Calculated properties

Formula  Symmetry  Case  Method  Result
tin(II) sulfide  P6_3mc  -  r2SCAN+rVV10  lowest q = 0 optical phonon frequency ν_opt (minus sign if imaginary) 22.45 cm-1
ZnCd2HgSe4  Pmm2  -  DFT-PBEsol  lowest q = 0 optical phonon frequency ν_opt (minus sign if imaginary) 24.78 cm-1; average lattice thermal conductivity at 300 K 1.975 W m⁻¹ K⁻¹; average κ_L at 300 K (isotopically pure) 1.991 W m⁻¹ K⁻¹
NaZn2AlTe4  I-42m  -  optPBE-vdW  lowest q = 0 optical phonon frequency ν_opt (minus sign if imaginary) 38.42 cm-1
AgCd2InO4  I-42m  -  DFT-r2SCAN  lowest q = 0 optical phonon frequency ν_opt (minus sign if imaginary) 42.02 cm-1
cesium azide  P4/mmm  -  DFT-r2SCAN  lowest q = 0 optical phonon frequency ν_opt (minus sign if imaginary) 102.0 cm-1
Co5Al4Ge  P4/mmm  under uniaxial strain of -0.5% in the [001] direction  MACE-MPA-0 (machine-learned potential)  lowest q = 0 optical phonon frequency ν_opt (minus sign if imaginary) 93.48 cm-1
RhSn2  Fm-3m  under biaxial strain of -2% in the (001) plane  HISS  lowest q = 0 optical phonon frequency ν_opt (minus sign if imaginary) 136.9 cm-1
AlZrCN  R3m  -  MACE-MPA-0 (machine-learned potential)  lowest q = 0 optical phonon frequency ν_opt (minus sign if imaginary) 160.2 cm-1
Na2Li2CaP2  R-3m  -  DFT-r2SCAN  lowest q = 0 optical phonon frequency ν_opt (minus sign if imaginary) 133.5 cm-1; mean high-frequency relative permittivity 6.517; long-wavelength index of refraction (isotropic average) 2.553
BiVO4  I41/a  on the lattice of InVO4  DFT-r2SCAN  lowest q = 0 optical phonon frequency ν_opt (minus sign if imaginary) 77.74 cm-1
inverse Heusler Fe2CoSi  -  under biaxial strain of -0.75% in the (001) plane  DFT-PBEsol  lowest q = 0 optical phonon frequency ν_opt (minus sign if imaginary) 269.3 cm-1
Pd5Pb  R32  -  MACE-MPA-0 (machine-learned potential)  lowest q = 0 optical phonon frequency ν_opt (minus sign if imaginary) 60.89 cm-1
SrCu2F6  P-31m  lattice fixed to that of SrNi2F6  DFT-PBEsol  lowest q = 0 optical phonon frequency ν_opt (minus sign if imaginary) 83.25 cm-1
Ti4GeC2Sb  P-6m2  -  PET-OMAD-S (machine-learned potential)  lowest q = 0 optical phonon frequency ν_opt (minus sign if imaginary) 89.47 cm-1
MoTaV2Ge2  P4mm  -  DFT-PBEsol  lowest q = 0 optical phonon frequency ν_opt (minus sign if imaginary) 81.45 cm-1
Ba5V4O15  P-3m1  -  DFT-r2SCAN  lowest q = 0 optical phonon frequency ν_opt (minus sign if imaginary) -333.5 cm-1